tetragonal Y$_{5}$AlS$_{4}$ in No. 87
functional: DFT-r2SCAN
Al-site V$_{zz}$: 0.66 ×10²¹ V/m²
EFG asymmetry (Al): 0.00
magnitude of C$_{Q}$(Al): 2.34 MHz
highest nuclear quadrupole resonance frequency of aluminum: 0.703 MHz
S-site V$_{zz}$: -0.79 ×10²¹ V/m²
EFG asymmetry (S): 0.82

CdZnO2 in P3m1
functional: DFT-r2SCAN
convex hull distance ΔE$_{hull}$: 110 meV/atom
E$_{coh}$ per atom: 3.39 eV atom⁻¹
calculated density: 6.78 g cm⁻³